Simulation summary

| Crystal | Space group | Functional | Bulk modulus K [GPa] |
|---|---|---|---|
| InGa3Sb2As2 | Amm2 | DFT-PBEsol | 55 |
| Hf2TiSeS5 | P1, #1 | rVV10 | 40 |